With r2SCAN, we obtain for the Ca-Ge pair (Ca_Ga–Ge_Ga) in β-Ga2O3 (C2/m, no. 12) (charge 0, on the Ga site with 6 O at 1.94 to 2.07 Å and the Ga site with 4 O at 1.84 to 1.87 Å, atom: Ca with 6 O at 2.20 to 2.31 Å, part of the defect) a ground-state q_Bader(Ca) of 1.56 e. With r2SCAN+rVV10, we obtain for Ca adatom on a free-standing InSe monolayer containing a single top-layer Se vacancy (adsorption from the upper side, relaxed) a net Bader charge of Ca of 1.45 e, a Hirshfeld-partitioned spin magnetization on Ca of 0.00 μ_B, a total spin moment M_tot of 0.0 μ_B, a minimum Ca–Se separation of 2.66 Å and a minimum Ca–In separation of 3.21 Å. Calculations on Ca diffusion via vacancies in W2C (P-31m, no. 162) (W-site substitutional–vacancy pair, vacancy also on the W site) with r2SCAN yield a QB(Ca, TS) from Bader charge analysis of 1.22 e, a m_Ca at the TS of 0.01 μ_B, a relaxation volume at the saddle point of 4.7 Å3 and a closest Ca-C contact in the saddle-point configuration of 2.23 Å. With r2SCAN, we obtain for the Ca-Si pair (Ca_Ga–Si_Ga) in α-GaN (charge 0, atom: Ca with 4 N at 2.21 to 2.26 Å, part of the defect) a ground-state q_Bader(Ca) of 1.43 e. With r2SCAN, we obtain for substitutional Ca in Mo (Im-3m, no. 229) a Ca Bader charge of 1.05 e, a μ(Ca) of 0 μ_B, a defect relaxation volume of 5.8 Å3 and a nearest Ca–Mo separation of 2.81 Å.